Calculated properties

Al_6 cluster on monolayer WS2, lowest heaped or upright form / r2SCAN+rVV10 / minimum Al–Al distance within the cluster 2.55 angstrom / shortest bond length to surface S 2.70 angstrom / cluster net charge from Bader analysis 1.23 e / sum of the Hirshfeld spin moments of the cluster atoms 0.0 μB / energy to detach the cluster from the support with its shape held frozen (positive if bound) 1.45 eV
6-atom aluminum nucleus on the clean distorted cubic TaN(100) surface, lowest heaped or upright form / GGA-PBEsol (remark: a soft, vacancy-free slab, unlike the real crystal) / minimum Al–Al distance within the cluster 2.55 angstrom / shortest bond length to surface N 1.97 angstrom / cluster net charge from Bader analysis 2.49 e / sum of the Hirshfeld spin moments of the cluster atoms 0.0 μB / energy to detach the cluster from the support with its shape held frozen (positive if bound) 10.83 eV
5-atom cluster of aluminum on an α-cristobalite SiO2(101) slab terminated with 4.9 single silanols nm⁻², lowest flat-lying form / r2SCAN+rVV10 (remark: may include a change of the surface itself) / minimum Al–Al distance within the cluster 2.46 angstrom / shortest bond length to surface O 2.03 angstrom / sum of the Hirshfeld spin moments of the cluster atoms 0.9 μB / energy to detach the cluster from the support with its shape held frozen (positive if bound) 1.20 eV